| crystal | space group | case | functional | remark | result |
|---|---|---|---|---|---|
| 3C-SiC | - | defect pair of substitutional B on the Si site and a C-on-Si antisite, 3C polytype, charge 0, Cs symmetry, local vibrational mode: the 2nd highest of 6, mostly of atoms other than the defect's C and B, in a phonon gap | r2SCAN | its lab check passed, but had no case like this | ¹¹B→¹⁰B isotope shift of the harmonic frequency for the defect's B atom 1.6 1/cm; change in harmonic vibrational frequency when carbon-13 replaces one carbon-12 atom 1.65 Å from the defect's boron -14.7 1/cm |
| amorphous In-Ga-Zn oxide (In:Ga:Zn = 2:1:3) | - | 14 non-hydroxyl O atoms (those within 4 Å of the defect) at two interstitial H from a split H2 (charge 0; as one H on metal and a hydroxyl; the metals nearest to either H are Zn at 1.7 Å, Zn at 1.8 Å, Zn at 2.2 Å, In at 2.6 Å and In at 2.8 Å) | r2SCAN | not checked against measurements; a learned potential made the glass | average defect-induced change in the initial-state O 1s binding energy of the same atoms -0.02 eV |
| amorphous In-Ga oxide (In:Ga = 1:5) | - | O atom (neighbours Ga at 1.87 Å (which has 4 O), Ga at 1.93 Å (4 O), Ga at 2.01 Å (4 O); 1.69 Å from the defect) at an O vacancy (charge +2; the missing O was bonded to 3 Ga; nearest metals Ga at 1.7 Å, Ga at 2.1 Å, Ga at 2.2 Å, Ga at 2.4 Å and Ga at 3.2 Å) | LAK with a full core hole on r2SCAN geometries | such values missed their lab check; a learned potential made the glass | shift in the O K-edge absorption threshold with respect to the same atom without the defect 0.16 eV; O K-edge NEXAFS centroid shift referenced to the same atom without the defect -0.72 eV |
| copper at the coincidence interface joining Mo(110) to a graphene bilayer | - | a single solute atom per 1.12 nm², 16:22 in-plane cell ratio, misoriented by 6.2°, graphene strained -0.1%/-2.6% | RPBE+D4 | the same calculation in r2SCAN missed its lab check; an idealized interface, with no sites tried inside the graphene; its dispersion energy is unsure; its electronic state is unsure | Rice-Wang strengthening energy per solute atom (negative if embrittling) with the solute on the graphene fracture surface 3.21 eV |
| initially bare TiN(100), after adding 8.4 O per nm² | - | one impact of a neutral 25 eV Ar atom, incident along the surface normal, on a trajectory passing 1.91 Å from the O atom 0.2 Å above the top and 0.89 Å from the N atom 2.0 Å below the top, substrate at 0 K | r2SCAN+rVV10 on r2SCAN geometries | not checked against measurements; one trajectory, not a mean | total-energy difference, final state (relaxed slab, departed species at rest) minus initial state (undisturbed slab, free projectile) 3.23 eV |
| SiO$_{2}$(101) (α-cristobalite, 4.9 single silanols/nm²) | - | band of the Si-O stretch of O bonded to Hf and Si (mixed with the Hf-O stretch of O bonded to Hf and Si; one mode per cell) at the reacting site after the step Hf-O-H* + ZnEt2 → Hf-O-ZnEt* + C2H6 (earlier: HfCl4 binds at O-H and loses Cl as HCl, then H2O replaces the grafted group's Cl with OH, releasing HCl (three times)), 1.6 nm² surface cell | rev-vdW-DF2 | the product may have lower forms | mean bond distance of the stretching bonds 1.621 Å |
| gas-phase reaction of (acac)Rh(cod) with SiH$_{2}$Cl$_{2}$ to form Rh(SiHCl$_{2}$)(cod) and enolic acetylacetone | - | Hacac: acetylacetone (enol), acac: acetylacetonate, cod: 1,5-cyclooctadiene | ωB97M-V//ωB97X-D3(BJ) | - | Eckart κ(T) for the highest transition state at T = 100 °C 1; Eckart κ(T) for the highest transition state at T = 200 °C 1; Eckart κ(T) for the highest transition state at T = 300 °C 1; Eckart κ(T) for the highest transition state at T = 400 °C 1 |
| reaction Sc(N(CH3)2)3* → Sc(CH3NCH2)(N(CH3)2)2* + H* on Sc/Si-terminated ScSi(010) (axes c < a < b) | - | - | RPBE//rev-vdW-DF2 | the barrier may be too low, as DFT didn't follow the whole path | energy barrier for the surface reaction from the adsorbed initial state 0.88 eV; E$_{TS}$ relative to the gas-phase reactant -0.82 eV |
| ferroelectric orthorhombic HfO$_{2}$ | - | defect pair of substitutional Si on the Hf site and substitutional Y on the Hf site, charge-state-specific ground-state geometry | r2SCAN | the pair may not be bound; not checked against measurements | ΔV$_{rel}$ (q = -3, E$_{F}$ = E$_{V}$) 16.3 Å3; charge-state -3 relaxation volume, Fermi level pinned to the conduction band edge 11.0 Å3; formation energy shift per percent of tensile biaxial (001) strain, q = -3, at E$_{F}$ = E$_{V}$ -364 meV/%; first derivative of the defect formation energy with respect to tensile strain, [100] uniaxial stress, q = -3, Fermi level pinned at the top of the valence band -65 meV/% |
| amorphous InGaZnO_x (In/Ga/Zn molar ratio 3/2/1) | - | O atom (neighbours Ga at 1.84 Å (which has 4 O), Ga at 1.88 Å (4 O), Zn at 2.00 Å (5 O)), defect-free quenched configuration #8 | HSE06 ΔSCF on r2SCAN geometries | not checked against measurements; a learned potential made the glass | core-electron binding energy shift ΔCEBE of O 1s from the O mean in the defect-free film 0.25 eV |
| InGaZnO4 | P2/m | interstitial O next to interstitial O, with its cations ordered, net spin 1 μB at charge -1 and 0 μB at charge -2 | r2SCAN | one charge is never the lowest (negative U); the pair isn't bound at some charges | mass-weighted structural difference ΔQ = (Σ m$_{i}$ ΔR_i²)^½ between charge states -1 and -2 5.50 amu^½ Å; largest shift in atomic position between the relaxed -1 and -2 charge states 0.54 Å |
| the aqueous cleavage of the Si-Si bond of Si(SiH3)2(OH)-SiH3 (a cluster model of silicon) by OH⁻ | - | 2 further explicit waters, etchant at 1 mol/L, associative path | ωB97M-V/C-PCM//B3LYP-D4 | this method missed its lab check | G$_{rel}$ of the reactant complex (RC) at 25 °C, with the infinitely separated reactants set to zero -37.0 kJ mol⁻¹; ΔG at 25 °C from the separated reactants to the first transition state (Si–O bond formation with hydrogen transfer) 17.6 kJ mol⁻¹; ΔG for forming the first intermediate, an adduct, from the separate reactants at 25 °C -10.6 kJ mol⁻¹; Gibbs free energy ΔG at 25 °C of the second transition state, in which the Si–Si bond breaks, referenced to infinitely separated reactants 6.1 kJ mol⁻¹; Gibbs free energy of the second intermediate (bond cleaved, new group on the central atom) relative to the separated reactants at 25 °C -25.4 kJ mol⁻¹; TS3 free energy referenced to the free reactants (H transfer, 25 °C) -20.7 kJ mol⁻¹ |